- low-density a-InGaZnO4 model with ρ = 5.24 g·cm⁻³, Zn atom (bonded to 3 O; 3.45 Å from the defect) at interstitial H (charge -1; as H on metal; nearest metals In at 1.9 Å, In at 2.1 Å, Ga at 3.1 Å, Zn at 3.3 Å and Zn at 3.5 Å): r²SCAN (remark: such values missed their lab check; a learned potential made the glass; usually not the lowest form at this charge) QCC C_Q for Zn-67 53.4 MHz, electric-field-gradient (EFG) asymmetry η 0.53